DFT results

According to DFT (r2SCAN), Cu2SnS3 (space group Cc) has a C<sub>46</sub> of -10.9 GPa.
At the DFT (r2SCAN) level, NdCo2As2 (space group I4/mmm) shows a shear modulus of elasticity of 69.3 GPa, a Young's modulus of elasticity of 173 GPa, a Poisson's ratio ν of 0.25, a calculated density of 8.29 g/cc, a bulk modulus (K) of 114 GPa and an elastic anisotropy (universal index) of 0.59.
According to DFT (r2SCAN), IrZn<sub>5</sub> (space group Cmmm) has a ħω_p of 6.32 eV, an RMS Fermi velocity of 8.48 ×10⁵ m/s, an electrical resistivity times electron MFP of 10.8 ×10⁻¹⁶ Ω m², a minimum plasma energy ħω_p of 5.69 eV, an ω<sub>p</sub>,max of 7.29 eV and a resistivity × MFP along the best axis of 8.60 ×10⁻¹⁶ Ω m².
At the DFT (r2SCAN) level, CrPd<sub>9</sub>Sn<sub>2</sub> (space group P4/mmm) shows a N(E<sub>F</sub>) of 0.70 per eV per atom.